* aqueous oxidation of the Si-H bond of SiH(NH₂)₂-H (a cluster model of hydrogen-rich nitride or polysilazane) by HO₂⁻, stepwise oxidative pathway, 1 M etchant, 3 added explicit waters: PBE0-D3(BJ)/SMD//B3LYP-D4 (remark: this method missed its lab check; probably overstates the barrier, as another protonated group would leave first) maximum Gibbs energy rise from the reactants or any minimum to a later transition state at 25 °C 62.9 kJ/mol, log10 of the pseudo-first-order Eyring rate constant per bond in s⁻¹ at 25 °C and 1 mol/L etchant 1.8
* the aqueous cleavage of the Si-N bond of Si(CH3)3-NHSiH3 (a cluster model of SiCN) by F⁻ with NH4⁺, 3 further explicit waters, etchant at 1 mol/L, its parts already together, associative path: ωB97M-V/SMD//B3LYP-D4 (remark: this method missed its lab check; ωB97M-V's Si-N barriers are far below those from measured etch rates) maximum Gibbs energy rise from the reactants or any minimum to a later transition state at 25 °C 70.3 kJ/mol, lg(k/s⁻¹) per bond from Eyring theory at 25 °C and c(preassociated etchant) = 1 mol/L 0.5
* breaking of the Si-N bond in a cluster model of SiBN, SiF₃-NHBH₂, on reaction with OH⁻ in the aqueous phase, 3 extra explicit H2O, [etchant] = 1 M, associative alternative to the lowest pathway found: ωB97M-V/C-PCM//B3LYP-D4 (remark: this method missed its lab check; ωB97M-V's Si-N barriers are far below those from measured etch rates) maximum Gibbs energy rise from the reactants or any minimum to a later transition state at 25 °C 98.4 kJ/mol
* the aqueous oxidation of the Ge-Ge bond of GeH2(OH)-GeH3 (a cluster model of germanium) by H2O2 with F⁻, 3 further explicit waters, etchant at 1 mol/L, its parts already together, an alternative to the lowest path found, multistep oxidation: r2SCAN-D4/SMD//B3LYP-D4 (remark: this method missed its lab check; rough, as a constrained structure stands in for a saddle; ωB97M-V's barriers for Ge and SiGe are far above those from measured etch rates) maximum Gibbs energy rise from the reactants or any minimum to a later transition state at 25 °C 88.8 kJ/mol
* rupture of the silicon–carbon bond of the low-k organosilicate model compound Si(CH₃)(OH)₂-CH₃ by the HF₂⁻ anion in an aqueous medium, 3 additional explicit water molecules, 1 M etchant, associative mechanism: PBE0-D3(BJ)/SMD//B3LYP-D4 (remark: this method missed its lab check) maximum Gibbs energy rise from the reactants or any minimum to a later transition state at 25 °C 158.0 kJ/mol, log10 of the pseudo-first-order Eyring rate constant per bond in s⁻¹ at 25 °C and 1 mol/L etchant -14.9
* breaking of the Si-O bond in a cluster model of SiO₂, Si(OSiH₃)(OH)₂-OSiH₃, on reaction with OH⁻ in the aqueous phase, 4 additional explicit water molecules, 1 M etchant, associative mechanism: ωB97M-V/SMD//B3LYP-D4 (remark: this method missed its lab check) maximum Gibbs energy rise from the reactants or any minimum to a later transition state at 25 °C 63.6 kJ/mol, log10 of the pseudo-first-order Eyring rate constant per bond in s⁻¹ at 25 °C and 1 mol/L etchant 1.6, log10 k_Eyring (second order, per bond, k in L mol⁻¹ s⁻¹, dilute limit, 25 °C) 5.6
* aqueous cleavage of the Si-H bond of Si-H on the dimer of a nine-atom cage cut from Si(100) and capped with H (a cluster model of silicon) by HF2⁻ with NH4⁺, 3 additional explicit water molecules, 1 M preassociated etchant, associative pathway: ωB97M-V/SMD//B3LYP-D4 (remark: this method missed its lab check) maximum Gibbs energy rise from the reactants or any minimum to a later transition state at 25 °C 117.6 kJ/mol, lg(k/s⁻¹) per bond from Eyring theory at 25 °C and c(preassociated etchant) = 1 mol/L -7.8
* the aqueous cleavage of the Ge-H bond of GeH3-H by water (helped by NH3), 3 further explicit waters, etchant at 1 mol/L, direct path with no adduct: LC-ωPBE-D3(BJ)/SMD//B3LYP-D4 (remark: this method missed its lab check; ωB97M-V's barriers for Ge and SiGe are far above those from measured etch rates) maximum Gibbs energy rise from the reactants or any minimum to a later transition state at 25 °C 150.5 kJ/mol, log10 of the pseudo-first-order Eyring rate constant per bond in s⁻¹ at 25 °C and 1 mol/L etchant -13.6
* aqueous oxidation of the Si-Si bond of SiH-Si at a corner of a ten-atom cage cut from silicon and capped with H, as on a (111) face (a cluster model of silicon) by H2O2 with F⁻, nonconcerted oxidation, 3 additional explicit H₂O, 1 M preformed etchant complex: r2SCAN-D4/SMD//B3LYP-D4 (remark: this method missed its lab check) maximum Gibbs energy rise from the reactants or any minimum to a later transition state at 25 °C 73.1 kJ/mol, lg(k/s⁻¹) per bond from Eyring theory at 25 °C and c(preassociated etchant) = 1 mol/L 0.0
* the aqueous cleavage of the Al-O bond of AlCl2(H2O)-OAl(OH)2(H2O) (a cluster model of Al2O3) by H3PO4, 3 further explicit waters, etchant at 1 mol/L, a path on which the metal first binds the new group: ωB97M-V/C-PCM//B3LYP-D4 (remark: this method missed its lab check; the metal has fewer neighbors than in many solids, so may react far more easily than its film; the metal may hold too few waters; ωB97M-V's barriers on metals are below measured ones; forms with a further bridge, which can be much lower, were left out) maximum Gibbs energy rise from the reactants or any minimum to a later transition state at 25 °C 47.3 kJ/mol, log10 of the pseudo-first-order Eyring rate constant per bond in s⁻¹ at 25 °C and 1 mol/L etchant 4.5
* oxidation of the Si–Ge bond in the SiGe cluster model Si(GeH₃)₃-GeH₃ by H₂SO₅ in aqueous solution, 3 additional explicit water molecules, 1 M preassociated etchant, single-step oxidation: ωB97M-V/SMD//B3LYP-D4 (remark: this method missed its lab check; probably too high, as this functional overestimates saddles with a long O-O bond; ωB97M-V's barriers for Ge and SiGe are far above those from measured etch rates) maximum Gibbs energy rise from the reactants or any minimum to a later transition state at 25 °C 140.2 kJ/mol, lg(k/s⁻¹) per bond from Eyring theory at 25 °C and c(preassociated etchant) = 1 mol/L -11.8
* aqueous cleavage of the Si-Si bond of SiF-Si at a corner of a ten-atom cage cut from silicon and capped with H, as on a (111) face (a cluster model of silicon) by water (helped by NH3), 3 additional explicit water molecules, 1 M etchant, associative mechanism: PBE0-D3(BJ)/SMD//B3LYP-D4 (remark: this method missed its lab check) maximum Gibbs energy rise from the reactants or any minimum to a later transition state at 25 °C 47.7 kJ/mol, log10 of the pseudo-first-order Eyring rate constant per bond in s⁻¹ at 25 °C and 1 mol/L etchant 4.4
* aqueous cleavage of the Si-O bond of Si(CH=CH2)(CH3)2-OSiH3 (a cluster model of a silylated oxide or low-k film) by OH⁻, 3 additional explicit water molecules, 1 M etchant, associative mechanism: ωB97M-V/C-PCM//B3LYP-D4 (remark: this method missed its lab check) maximum Gibbs energy rise from the reactants or any minimum to a later transition state at 25 °C 63.8 kJ/mol, log10 of the pseudo-first-order Eyring rate constant per bond in s⁻¹ at 25 °C and 1 mol/L etchant 1.6
* Si–O scission in Si(OH)₃-OH(aq) by H₃PO₄ + H₃O⁺, 3 additional explicit water molecules, 1 M preassociated etchant, associative pathway: ωB97M-V/SMD//B3LYP-D4 (remark: this method missed its lab check) maximum Gibbs energy rise from the reactants or any minimum to a later transition state at 25 °C 56.3 kJ/mol, lg(k/s⁻¹) per bond from Eyring theory at 25 °C and c(preassociated etchant) = 1 mol/L 2.9
* Si-N cleavage by F⁻(aq) + NH₄⁺(aq) in Si(OH)₂F-NHSiH₃ (SiN cluster model), 3 additional explicit water molecules, 1 M preassociated etchant, associative pathway: r2SCAN-D4/SMD//B3LYP-D4 (remark: this method missed its lab check; ωB97M-V's Si-N barriers are far below those from measured etch rates) maximum Gibbs energy rise from the reactants or any minimum to a later transition state at 25 °C 21.6 kJ/mol, lg(k/s⁻¹) per bond from Eyring theory at 25 °C and c(preassociated etchant) = 1 mol/L 9.0
* the aqueous cleavage of the Ga-O bond of Ga(OH)2(H2O)-OZn(OH)(H2O)2 (a cluster model of an oxide of In, Ga, Zn or Sn, such as IGZO or ITO) by H3PO4, 3 further explicit waters, etchant at 1 mol/L, an alternative to the lowest path found, a path on which the metal first binds the new group: ωB97M-V/SMD//B3LYP-D4 (remark: this method missed its lab check; the metal has fewer neighbors than in many solids, so may react far more easily than its film; the metal may hold too few waters; ωB97M-V's barriers on metals are below measured ones; forms with a further bridge, which can be much lower, were left out) maximum Gibbs energy rise from the reactants or any minimum to a later transition state at 25 °C 52.4 kJ/mol